Computed values

When neutral V_{N} in tetragonal N₄S₃SeTa₄ [#107] (24-site supercell) is calculated with DFT (PBEsol), the mean outward shift of the defect site's first shell of neighbours is 0.047 Å and the largest shift of a host atom is 0.104 Å.

When tetragonal ordered Sn₀.₅Ge₀.₅O₂ [#119] is calculated with DFT (PBEsol), the formation energy is -1.7 eV/atom.